Calculated properties

BLYP run on SnSi3C (space group C2/m), neutral Si vacancy (next to 1 C), 30-atom cell finished: density of states within about 0.4 eV of the Fermi level = 0.282 states/eV per atom
PBEsol run on rubidium hexafluorohafnate (space group P-3m1), substitutional sodium on the rubidium site, 1 in 6 finished: calculated widest gap near the Fermi level = 7.103 eV, calculated gap between filled and empty levels = 7.103 eV